Simulation summary

crystal, space group, system, theory, remark, ΔEf [eV/atom], measured
monoclinic indium orthotantalate, -, -, SevenNet-l3i5 (machine-learned potential), -, -2.35, -
magnesium lead oxide (MgPbO2), "P4mm, #99", "two-dimensional structure, 1L nanosheet", MACE-MPA-0+D3(BJ) (machine-learned potential), -, -1.68, -
ilmenite-type zinc tin trioxide, "R-3, #148", -, r2SCAN, -, -1.72, -
Ga5AsSb4, Cm, -, PBE, doubtful: it includes the strain energy of another functional's geometry, -0.19, -
niobium tungsten sulfide (NbWS4), "C2/m, #12", "two-dimensional structure, 1L nanosheet", PET-OMat-S (machine-learned potential), doubtful: it includes the strain energy of another functional's geometry, -0.94, -
sodium barium strontium phosphide (Na3BaSr2P3), "Amm2, #38", -, PBE, -, -0.80, -
HfSeTe, "P3m1, #156", "two-dimensional structure, 1L nanosheet", PET-MAD-S 1.6 (machine-learned potential), doubtful: it includes the strain energy of another functional's geometry, -1.24, -
intermetallic Zr3Cu4Pb2, "P-62m, #189", -, SevenNet-l3i5 (machine-learned potential), -, -0.06, -
Rb2KAsCl3F3, "Fmm2, #42", -, PBEsol+D3(BJ), doubtful: it includes the strain energy of another functional's geometry, -2.08, -
intermetallic Ni3Cu2Ag3Sn4, "P2/m, #10", -, MACE-MPA-0 (machine-learned potential), -, 0.00, -
orthorhombic germanium monoselenide, -, "two-dimensional structure, 1L nanosheet", r2SCAN+rVV10, doubtful: it relaxed to a cell whose proportions differ from the given one's by over 8%, -0.09, -
Si5C3Ge2, "I-4m2, #119", -, r2SCAN+rVV10, doubtful: it includes the strain energy of another functional's geometry, 0.21, -
zinc-blende aluminium arsenide, "F-43m, #216", -, r2SCAN, -, -0.63, "formation enthalpy -27.8 kcal/mol, or -0.603 eV/atom (298 K)"
copper tin oxide (CuSnO2), "P4mm, #99", -, PBE+D2, doubtful: it includes the strain energy of another functional's geometry, -0.88, -
ordered Si0.5Ge0.5O2, "P21, #4", -, TPSS, doubtful: it includes the strain energy of another functional's geometry, -2.27, -
intermetallic CoFe, "R-3m, #166", -, PBEsol, -, 0.07, -
TlGaTeS, "R3m, #160", "two-dimensional structure, 1L nanosheet", PET-MAD-S 1.6 (machine-learned potential), doubtful: it includes the strain energy of another functional's geometry, -0.28, -
molybdenum rhenium selenide (MoReSe4), "Cm, #8", -, PBE+D3(BJ), -, -0.40, -
strontium zinc oxysulfide, "Cmcm, #63", -, optB88-vdW, -, -2.10, -
PdNiGeSi, "Pmc21, #26", -, PET-OMat-S (machine-learned potential), -, -0.40, -
ordered TaSnSe1.5S2.5, -, two-dimensional structure, PBEsol, -, -0.64, -
intermetallic TiAl4, "C2/m, #12", -, r2SCAN+rVV10, doubtful: it includes the strain energy of another functional's geometry, -0.20, -
ordered Al0.75Ga0.25As, "P-43m, #215", -, PBE, -, -0.45, -
tungsten germanide (WGe), "P213, #198", -, PBEsol, doubtful: it includes the strain energy of another functional's geometry, 0.07, -